{"compound": "TiZrSi2", "space_group": "Pmmm, no. 47", "method": "GGA-PBEsol", "remark": "doubtful: it includes the strain energy of another functional's geometry", "heat of formation [eV per atom]": -0.60}
{"compound": "CaBSiN", "space_group": "P4/nmm", "method": "PET-OMAD-S (machine-learned potential)", "lowest Γ-point phonon frequency excluding acoustic modes (imaginary reported as negative) [1/cm]": 120.0}